DFT (r2SCAN) run on SmFeGe (P4/nmm) finished: density of states within about 0.2 eV of the Fermi level = 2.023 states/eV per atom, spin polarisation near the Fermi level = 35.50 %, largest spin moment on one atom = 5.405 μB
DFT-PBEsol run on Sr2HfNiO6 (P4/mmm, #123), -1.5% biaxial strain parallel to (110) finished: net magnetic moment = 0.01 μB per atom